DFT results

Compound & Space group & System & Method & Remark & Result \\
\hline
monoclinic YBiS3 & #11 & - & DFT-PBEsol & doubtful: two programs disagree under PBEsol & harmonic average of the effective mass of holes over crystal directions 0.773 m₀ \\
tetragonal ordered Sc0.625Al0.375N & #99 & - & r2SCAN+D3(BJ)-ATM & doubtful & electron effective mass 0.27 m₀ \\
tetragonal YGa6AlN8 & #111 & - & DFT-PBEsol & - & zero-frequency electronic refractive index (directional average) 2.490; n_e − n_o 0.006 \\
orthorhombic Ta3Ru & #71 & - & rev-vdW-DF2 & - & V/N 16.8 A^3/atom \\
hexagonal HfCuGe & #194 & - & PET-OMat-S (machine-learned potential) & - & V/N 16.2 A^3/atom \\
Ti2ZnNi3Al2 & P-4m2 & - & DFT (LDA) & - & V/N 12.5 A^3/atom \\
AgMgCuSe2 & P2/c & - & DD-r2SCANH & - & calculated direct gap E_g,dir 2.924 eV \\
tetragonal PdFeOTe & #129 & -0.5% uniaxial deformation along [110] & DFT-PBEsol & - & V/N 15.5 A^3/atom \\
orthorhombic ScTi2Nb3Mo3Ga3 & #35 & - & MS-PBEl & - & V/N 16.5 A^3/atom \\
rhombohedral GeSb2S2Te2 & #160 & - & rVV10 & - & polycrystalline shear modulus in the Voigt-Reuss-Hill approximation 20.85 GPa; Young's modulus E in the Hill approximation 52.56 GPa; elastic constant C11 82.82 GPa; elastic constant C12 26.87 GPa; elastic constant C13 24.06 GPa; elastic constant C33 38.24 GPa \\
SnSi4O9 & C2 & on the lattice of SnGe4O9 & DFT-PBEsol & - & static dielectric constant 16.7 \\
Si3Ge7 & R3m & +2% biaxial strain in the (0001) plane & GAM & - & ΔE vs. the undeformed cell 8.277 meV per atom; average in-plane stress (tensile positive) 3.058 GPa \\
monoclinic ordered Al0.25Sc0.25In0.5N & #8 & - & PET-OMAD-S (machine-learned potential) & - & V/N 11.2 A^3/atom \\
V2GaN & R-3m & - & DFT-PBEsol & - & density of electronic states g(E) within roughly 0.2 eV on either side of the Fermi level 0.957 states/eV per atom; avg. Fermi velocity v_F 3.109 10⁵ m/s; unscreened plasma energy averaged over polarisation directions 5.125 eV; bare in-plane plasma frequency ω_p,ab 5.032 eV; bare c-axis plasma frequency ω_p,c 5.308 eV; direction-averaged resistivity scaling figure of merit (ρ_0λ) 7.229 10⁻¹⁶ Ω m² \\
Hg8S6TeSe & Pm & - & Stillinger-Weber (force field) & - & V/N 26.4 A^3/atom \\
rhombohedral TiAlO3 & #148 & (0001) biaxial strain, ε_∥ = +1%, ε_⊥ = 0 & DFT-PBEsol & - & net spin moment 0.20 μB/atom \\
orthorhombic ordered Cd0.75Hg0.25S0.25Se0.25Te0.5 & #38 & - & DFT-PBEsol & - & V/N 30.3 A^3/atom \\
rhombohedral Ra4SbP3H4 & #160 & - & DFT-PBEsol & - & lowest ω_opt(Γ) (< 0 if imaginary) 34.74 cm-1 \\
orthorhombic Ca4Cu4As2BiSb & #44 & - & DFT-HSE06 & doubtful & calculated VBM–CBM gap 0.29 eV \\
hexagonal Hf2ZrRuN4 & #187 & - & DFT-HSE06 & - & V/N 11.3 A^3/atom \\
rhombohedral WAg5 & #155 & - & SOGGA & - & lowest ω_opt(Γ) (< 0 if imaginary) 68.60 cm-1 \\
orthorhombic ordered Sn0.2Si0.8C & #44 & - & r2SCAN+SOC & - & E_form -0.08 eV/atom \\
rhombohedral ordered Ti3W0.5Mo0.5C2 & #160 & - & DFT-r2SCAN & - & V/N 12.9 A^3/atom \\
orthorhombic Y2Se2Te & #71 & - & rSCAN & doubtful & harmonic average of the effective mass of holes over crystal directions 0.579 m₀ \\
rhombohedral Sc2Ag2C & #166 & - & DFT-r2SCAN & - & ρλ product along [001] 41.64 10⁻¹⁶ Ω m² \\
cubic RuNi7 & #225 & - & DFT-r2SCAN & - & ρ 9.570 g/cm3; mean NN distance 2.504 Å; cell length a 7.083 Å; mean distance between the ruthenium site and the 12 closest atoms 2.504 Å \\
Pd5Ni & P4/mmm & - & r2SCAN+SOC & - & density of electronic states g(E) within roughly 0.2 eV on either side of the Fermi level 1.170 states/eV per atom; maximum spin magnetic moment on a single atom 1.040 Bohr magnetons; maximum absolute m_orb over all atomic sites 0.071 Bohr magnetons \\
InAl3P2As2 & Cmm2 & - & DFT-r2SCAN & - & lowest ω_opt(Γ) (< 0 if imaginary) 86.14 cm-1; average κ_L at 300 K 28.02 W m⁻¹ K⁻¹; mean phonon thermal conductivity κ_ph at 300 K, excluding phonon-isotope scattering 28.08 W m⁻¹ K⁻¹ \\
Ti4Si3Pd & P4/mmm & - & DFT-r2SCAN & - & E_form -0.60 eV/atom \\
rhombohedral Hf2ZnN & #166 & - & LDA (VWN) & - & calculated VBM–CBM gap 0.00 eV \\
rhombohedral PtF3 & #167 & - & HSE12s & doubtful: it relaxed to a cell whose proportions differ from the given one's by over 8% & calculated VBM–CBM gap 0.00 eV \\
Cu2MgSiS2Te2 & Fmm2 & - & MACE-MPA-0 (machine-learned potential) & - & polycrystalline shear modulus in the Voigt-Reuss-Hill approximation 18.52 GPa; Young's modulus E in the Hill approximation 49.49 GPa; highest Γ-point phonon frequency of the simulation cell 392.5 cm-1; isotropic Poisson ratio (VRH) 0.336; v_L (polycrystal) 4.118 km/s; polycrystalline transverse sound velocity 2.046 km/s \\